First-principles data

Q: What does harmonic transition-state theory on optB88-vdW//rev-vdW-DF2 give for the decomposition of surface-bound CHCCHCCCHCHO to surface-bound CHCCHCCCHCO and hydrogen adatom on Ru(10-11) (remark: the same calculation in rev-vdW-DF2 missed its lab check on barriers)?
A: The log10 of the forward rate constant in s⁻¹ at 200 °C is 12.0, the log10 of the forward rate constant in s⁻¹ at 300 °C is 12.1, the log10 of the forward rate constant in s⁻¹ at 400 °C is 12.3, the log10 of the reverse reaction rate per site in s⁻¹ at unit coverages and 300 °C is 6.9 and the log10 of the reactive sticking coefficient at 300 °C is 0.0.

Task: estimate the harmonic transition-state theory on RPBE//rev-vdW-DF2 result for the surface reaction H2O(ads) + Cl(ads) → HCl(ads) + OH(ads) on Rh(111) (remark: only an estimate, as no saddle converged).
Answer: log10 of the forward rate constant in s⁻¹ at 200 °C, per site at unit coverages -1.4, log10 of the forward rate constant in s⁻¹ at 300 °C, per site at unit coverages 1.3, log10 of the forward rate constant in s⁻¹ at 400 °C, per site at unit coverages 3.2 and log10 of the reverse reaction rate per site in s⁻¹ at unit coverages and 300 °C 13.1